Crystal	Space group	System	Functional	Remark	Result
AgZn2AlSe4	I-42m, no. 121	substitutional Ni impurity at the Al site (Ni_{Al}), 1 out of 5	PET-OMat-S (machine-learned potential)	-	substitution energy 2.60 eV
Mo4S7Te	Cm	neutral Te-on-S antisite (site 5 of 7), 24-atom cell	GFN1-xTB (tight binding)	doubtful: it relaxed to a cell whose proportions differ from the given one's by over 8%	computed largest energy gap near the Fermi level 0.945 eV; computed E_LUMO − E_HOMO 0.945 eV
Pd2Al	Pnma	(100) surface, 5.4 Å film	PBEsol	-	work function φ 4.49 eV
double perovskite MgLa2GeO6	-	substitutional Zr impurity at the La site (Zr_{La}), 1 out of 6	PBEsol	doubtful: the cell isn't fully relaxed	total spin magnetic moment of the cell 0.938 μB; largest single-site spin moment (m_max) 0.264 μB